DFT results

crystal  case  theory  remark  log10 of the uptake rate on TiC(100) over that on SiO2 (150 °C)  log10 of the uptake rate on TiC(100) over that on SiO2 (250 °C)  log10 of the uptake rate on TiC(100) over that on SiO2 (350 °C)
bare TiC(100) vs. amorphous SiO₂ (4.1 OH nm⁻²)  initial uptake of HfCl4 with no inhibitor, precursor at 10 Pa  transition-state theory on r2SCAN+rVV10 (no better than guessing on published processes)  this method missed its lab check on sticking probabilities; first steps on ideal surfaces, not a film's selectivity; one patch of a glass that a learned potential made; the slab has a lower form; this approach missed its lab check on selectivity; uptake on TiC(100) may be too high  0.0  0.0  0.0